DFT results

ordered In0.5Al0.5Sb0.5As0.5(11-20) surface [P3m1, trigonal], d_slab = 8.6 Å
functional: HISS
computed min. direct gap: 2.041 eV

CuHgSI [Pna21], (010) surface, 8.3 Å film
functional: HSEsol
computed min. direct gap: 2.126 eV